First-principles data

At the mBEEF level, Sn3Pb3S4Se2 (space group C2/m) (remark: doubtful: so small a gap may close between the k-points) shows a computed band gap of 0.03 eV.
According to PBE0, PbHgSe2 (space group P-4m2) (on the lattice of HgPbS2) has a computed band gap of 1.28 eV.
According to HSE06+D3, ordered SnS1.5Se0.5 (space group P1) has a computed band gap of 1.66 eV.
As measured, Cu2ZnGeS4 (I-42m) has a band gap of 2.25 eV (stannite, 300 K, direct). According to HSE, stannite Cu2ZnGeS4 (space group I-42m) has a computed band gap of 1.69 eV.
At the HSE12s level, CdHg2S2Se (space group R3m) (-2.25% biaxial strain in the (0001) plane, other dimensions held) shows a computed band gap of 0.79 eV.
According to HSE06+D3(BJ), GeGaSbSe (space group P3m1) has a computed band gap of 0.47 eV.
According to r2SCANh, K2LaSbTe3S (space group Pm) has a computed band gap of 2.06 eV.
According to DFT-LDA, C28H12F4N4O2S2 (space group P-1) (at 3 GPa) has a computed band gap of 0.26 eV.